First-principles data

1. MgCdSnSe2S (Cm): PBEsol VRH shear modulus G 29.47 GPa, polycrystalline Young's modulus (Hill) 76.99 GPa, highest zone-center phonon frequency of the computed cell 260.7 cm-1, mixing energy relative to MgCdSnS3 and MgCdSnSe3 in the P3m1 structure 5.070 meV atom⁻¹, Poisson's ratio from the Hill-averaged bulk and shear moduli 0.306, isotropic aggregate VP 4.357 km s⁻¹
2. AgGaGeSeS3 (P1): PET-OMat-S+D3(BJ) (machine-learned potential) VRH shear modulus G 18.26 GPa, polycrystalline Young's modulus (Hill) 47.27 GPa, Poisson's ratio from the Hill-averaged bulk and shear moduli 0.294, isotropic aggregate VP 3.766 km s⁻¹, aggregate shear-wave velocity VS 2.033 km s⁻¹, Debye temperature from elastic constants 238.1 K